DFT results

PBE0-D3(BJ)//ωB97X-D3(BJ) gives the gas-phase dissociative electron attachment e⁻ + In(CH2SiMe3)Cl2 → In(CH2SiMe3)Cl⁻ + Cl (remark: not checked against measurements) a minimum energy thermochemically required for the reaction at 0 K of 1.68 eV. r2SCAN-D4//ωB97X-D3(BJ) gives the gas-phase dissociative electron attachment e⁻ + Me2O → CH2OMe⁻ (rearranged) + H (parent molecule: dimethyl ether) (remark: not checked against measurements) a minimum energy thermochemically required for the reaction at 0 K of 2.15 eV. ωB97M-V//ωB97X-D3(BJ) predicts that the gas-phase dissociative electron attachment e⁻ + AlCl2Br → AlCl2⁻ + Br (remark: not checked against measurements) has a minimum energy thermochemically required for the reaction at 0 K of 1.80 eV. ωB97M-V//ωB97X-D3(BJ) predicts that the gas-phase dissociative ionization e⁻ + Ge(allyl)Cl3 → GeCl3⁺ + allyl + 2 e⁻ (remark: not checked against measurements) has a minimum energy thermochemically required for the reaction at 0 K of 11.15 eV. PBE0-D3(BJ)//ωB97X-D3(BJ) predicts that the gas-phase ion-pair formation e⁻ + Nb(vinyl)Cl4 → NbCl4⁻ + C2H3⁺ + e⁻ (remark: not checked against measurements) has a minimum energy thermochemically required for the reaction at 0 K of 8.12 eV. r2SCAN-D4//ωB97X-D3(BJ) predicts that the gas-phase ion-pair formation e⁻ + MoOCl4 → MoOCl3⁺ + Cl⁻ + e⁻ (remark: not checked against measurements) has a minimum energy thermochemically required for the reaction at 0 K of 7.19 eV. PBE0-D3(BJ)//ωB97X-D3(BJ) gives the gas-phase dissociative electron attachment e⁻ + BMe2(OMe) → BMe(OMe) + CH3⁻ (remark: not checked against measurements) a minimum energy thermochemically required for the reaction at 0 K of 4.31 eV. r2SCAN-D4//ωB97X-D3(BJ) gives dissociative electron attachment to gas-phase ZrF3(NH2) yielding F⁻ and ZrF2(NH2) (remark: not checked against measurements) a minimum energy thermochemically required for the reaction at 0 K of 3.35 eV. r2SCAN-D4//ωB97X-D3(BJ) gives the gas-phase dissociative electron attachment e⁻ + CF2Br2 → CFBr2⁻ + F (remark: not checked against measurements) a minimum energy thermochemically required for the reaction at 0 K of 2.43 eV. CCSD(T)//ωB97X-D3(BJ) predicts that the gas-phase dissociative ionization e⁻ + SiMeI3 → SiI3 + CH3⁺ + 2 e⁻ (remark: not checked against measurements) has a minimum energy thermochemically required for the reaction at 0 K of 13.42 eV. CCSD(T)//ωB97X-D3(BJ) predicts that the electron-impact fragmentation of SiH3O gas into the cation Si(O)H2⁺ and the atomic anion H⁻ (parent molecule: siloxy radical) (remark: not checked against measurements) has a minimum energy thermochemically required for the reaction at 0 K of 11.07 eV. CCSD(T)//ωB97X-D3(BJ) gives the gas-phase ion-pair formation e⁻ + Hdmap → CH2NMe2⁺ + CH3CHOH⁻ + e⁻ (parent molecule: 1-dimethylamino-2-propanol) (remark: not checked against measurements) a minimum energy thermochemically required for the reaction at 0 K of 9.14 eV. PBE0-D3(BJ)//ωB97X-D3(BJ) gives the electron-impact fragmentation of RhO(OH) gas into the cation Rh(OH)⁺ and the atomic anion O⁻ (remark: not checked against measurements; a ground state's spin is unsure) a minimum energy thermochemically required for the reaction at 0 K of 11.00 eV. B2GP-PLYP-D3(BJ)//ωB97X-D3(BJ) gives PdI(g) + e⁻ → Pd(g) + I⁻(g) (remark: not checked against measurements; includes a large, rough spin-orbit shift) a minimum energy thermochemically required for the reaction at 0 K of -0.93 eV. B2GP-PLYP-D3(BJ)//ωB97X-D3(BJ) predicts that the gas-phase dissociative electron attachment e⁻ + WCp(CO)2(NO) → W(CO)2(NO) + Cp⁻ (remark: not checked against measurements; spin-contaminated) has a minimum energy thermochemically required for the reaction at 0 K of 4.37 eV. ωB97M-V//ωB97X-D3(BJ) predicts that the electron-impact fragmentation of TiCl2Br2 gas into the cation TiClBr2⁺ and the atomic anion Cl⁻ (remark: not checked against measurements) has a minimum energy thermochemically required for the reaction at 0 K of 9.03 eV.